crystal  symmetry  theory  theoretical minimum direct band gap [eV]
orthorhombic barium cobalt oxide BaCoO3  Cmcm  r2SCAN+U  1.15